Calculated properties

Formula  Space group  System  Functional  Remark  Result
amorphous InGaZnO4 bearing 6.9 OH groups per square nanometer  -  C atom (in C8H18N2W; bonded to N and 3 C; one of 2 alike) of the adsorbed product of the step O-H* + O-W(NtBu)2(NMe2)* → (O)2W(NtBu)2* + HNMe2 (earlier: W(NtBu)2(NMe2)2 binds at O-H and loses NMe2 as HNMe2), adsorbed at a surface density of 0.86 × 10¹⁴ per cm²  r2SCAN on r2SCAN+rVV10 geometries  one small patch, and a learned potential made the glass; the surface is metastable, as it has a lower form; the product may have lower forms  net Bader charge of the carbon atom in the ground state 0.49 e; Bader charge of C with the core hole (hole charge included) -0.66 e; ΔN_Bader of the adsorbate (core-hole state minus ground state, overestimates charge transfer) 0.21; spread of the C 1s initial-state shifts across like atoms (highest minus lowest) 0.16 eV
pristine β-Si3N4(0001)  -  C atom (bonded to 2 H and C, and to N of the surface) of intact adsorbed C2H4, adsorbed at a surface density of 0.67 × 10¹⁴ per cm²  r2SCAN on r2SCAN+rVV10 geometries  the surface is metastable, as it has a lower form  net Bader charge of the carbon atom in the ground state 0.32 e; Bader charge of C with the core hole (hole charge included) -0.74 e; ΔN_Bader of the adsorbate (core-hole state minus ground state, overestimates charge transfer) 0.71
OH-terminated α-cristobalite SiO2(101) bearing 4.9 single Si–OH groups per square nanometer  -  C atom (in a molecule with no bond to the surface; bonded to 3 H and C; one of 3 alike) of intact adsorbed tBuOH, adsorbed at a surface density of 0.61 × 10¹⁴ per cm²  r2SCAN on r2SCAN+rVV10 geometries  -  net Bader charge of the carbon atom in the ground state -0.01 e; Bader charge of C with the core hole (hole charge included) -1.11 e; ΔN_Bader of the adsorbate (core-hole state minus ground state, overestimates charge transfer) 0.05; spread of the C 1s initial-state shifts across like atoms (highest minus lowest) 0.06 eV
adsorbate-free Cu (111) facet  -  C atom (in C2H4; bonded to 2 H and C, and to Cu of the surface; one of 2 alike) of the adsorbed product of the step Et* → CH2=CH2* + H* (earlier: Et is adsorbed alone), adsorbed at a surface density of 1.14 × 10¹⁴ per cm²  r2SCAN on r2SCAN+rVV10 geometries  the product may have lower forms  net Bader charge of the carbon atom in the ground state -0.18 e; Bader charge of C with the core hole (hole charge included) -1.26 e; ΔN_Bader of the adsorbate (core-hole state minus ground state, overestimates charge transfer) 0.80
hydroxylated m-HfO2(-111) with terminal and bridging OH coverages of 2.3 and 2.3 nm⁻²  -  C atom (bonded to H and C, and to O of the surface) of intact adsorbed C2H2, adsorbed at a surface density of 0.76 × 10¹⁴ per cm²  r2SCAN on r2SCAN+rVV10 geometries  a bond of the surface opens  net Bader charge of the carbon atom in the ground state 0.05 e; Bader charge of C with the core hole (hole charge included) -0.68 e; ΔN_Bader of the adsorbate (core-hole state minus ground state, overestimates charge transfer) 0.71
p(2×1)-O/Mo(110) (0.5 ML, threefold hollow)  -  C atom (bonded to H, 2 C and Hf; one of 10 alike) of intact adsorbed HfCp2Cl2, adsorbed at a surface density of 0.89 × 10¹⁴ per cm²  r2SCAN on r2SCAN+rVV10 geometries  -  net Bader charge of the carbon atom in the ground state -0.18 e; spread of the C 1s initial-state shifts across like atoms (highest minus lowest) 0.32 eV
bare (-111) surface of monoclinic ZrO2  -  C atom (in C3H5O2; bonded to 2 O and C) of reacted EtCOOH (split into C3H5O2 (on Zr) and H (on O)), adsorbed at a surface density of 0.75 × 10¹⁴ per cm²  r2SCAN on r2SCAN+rVV10 geometries  other products may be lower; less sure, as electrons probably drifted into a level that the hole pulls down  Bader charge of C with the core hole (hole charge included) 0.48 e; ΔN_Bader of the adsorbate (core-hole state minus ground state, overestimates charge transfer) 0.28
hydroxylated w-ZnO(0001) with a bridging OH coverage of 5.6 nm⁻²  -  C atom (in C5H15N2Sn; bonded to 3 H and N; one of 4 alike) of the adsorbed product of the step O-H* + SnMe(NMe2)3 → O-SnMe(NMe2)2* + HNMe2, adsorbed at a surface density of 0.92 × 10¹⁴ per cm²  r2SCAN on r2SCAN+rVV10 geometries  the slab has an unscreened polarization field; the product may have lower forms  net Bader charge of the carbon atom in the ground state 0.40 e; Bader charge of C with the core hole (hole charge included) -0.75 e; ΔN_Bader of the adsorbate (core-hole state minus ground state, overestimates charge transfer) 0.16; spread of the C 1s initial-state shifts across like atoms (highest minus lowest) 0.33 eV
TiN(111) with a complete NH monolayer at the would-be N positions  -  C atom (bonded to 3 H and Al; one of 3 alike) of intact adsorbed AlMe3, adsorbed at a surface density of 1.08 × 10¹⁴ per cm²  r2SCAN on r2SCAN+rVV10 geometries  an idealized termination; the hole is probably overscreened in this small cell  Bader charge of C with the core hole (hole charge included) -1.32 e; ΔN_Bader of the adsorbate (core-hole state minus ground state, overestimates charge transfer) 0.21
4H-silicon carbide  P6_3mc  chlorine-for-carbon substitution next to a boron-for-silicon substitution (Cl_C–B_Si), 4H polytype, 0 charge state, C site with 4 Si neighbors at 1.88–1.90 Å and Si site with 4 C neighbors at 1.88–1.89 Å  r²SCAN  -  mean QTAIM charge q(C) of 3 atoms 2.1 Å from the centre of the defect -2.61 e; mean QTAIM charge q(Si) of 2 atoms 2.8 Å from the centre of the defect 2.73 e; mean QTAIM charge q(Si) of 5 atoms 3.1 Å from the centre of the defect 2.72 e; Bader charge of one Si atom 3.2 Å from the defect center 1.94 e; mean QTAIM charge q(C) of 2 atoms 3.3 Å from the centre of the defect -2.74 e; mean QTAIM charge q(Si) of 3 atoms 3.7 Å from the centre of the defect 2.73 e
hydroxylated α-Al2O3(0001) (15.3 bridging OH/nm²)  -  C atom (in a molecule with no bond to the surface; bonded to 3 H and O) of intact adsorbed SiMe3(OMe), adsorbed at a surface density of 0.73 × 10¹⁴ per cm²  r2SCAN on r2SCAN+rVV10 geometries  -  net Bader charge of the carbon atom in the ground state 0.49 e; Bader charge of C with the core hole (hole charge included) -0.58 e; ΔN_Bader of the adsorbate (core-hole state minus ground state, overestimates charge transfer) 0.07
chlorinated rutile TiO2(110), with 2.6 terminal Cl and 2.6 bridging Cl per nm²  -  C atom (bonded to 3 H and C) of intact adsorbed EtSH, adsorbed at a surface density of 0.87 × 10¹⁴ per cm²  r2SCAN on r2SCAN+rVV10 geometries  -  net Bader charge of the carbon atom in the ground state 0.06 e; Bader charge of C with the core hole (hole charge included) -1.10 e; ΔN_Bader of the adsorbate (core-hole state minus ground state, overestimates charge transfer) 0.14